DFT results

* hydroxylated wurtzite ZnO(0001) surface with 5.6 OH per nm² in bridge sites, surface Zn atom (bonded to 4 O, and to O of the adsorbate; 1.1 Å below the adsorbate-free surface's top heavy atom) beside reacted acetic acid (split into C2H3O2 (on Zn) and H (on O)), coverage = 0.92/nm2: r2SCAN ΔSCF on r2SCAN+rVV10 geometries (remark: the slab has an unscreened polarization field; the slab's own field lowers the top's lines by roughly 0.2 eV against the substrate's; its calibration, in a metal, may not carry over; other products may be lower) Zn 2p3/2 XPS binding energy referred to the vacuum level of the surface before adsorption and calibrated to a single measured peak 1024.31 eV
* bare non-crystalline InGaZnO4, surface Zn atom (bonded to 3 O, and to Cl of the adsorbate; 1.7 Å below the adsorbate-free surface's top heavy atom) beside intact adsorbed InCl3, coverage = 0.86/nm2: PBEsol ΔSCF on r2SCAN+rVV10 geometries (remark: its lab check passed, but had no case like this; one small patch, and a learned potential made the glass; its calibration, in a metal, may not carry over) Zn 2p3/2 XPS binding energy referred to the vacuum level of the surface before adsorption and calibrated to a single measured peak 1027.48 eV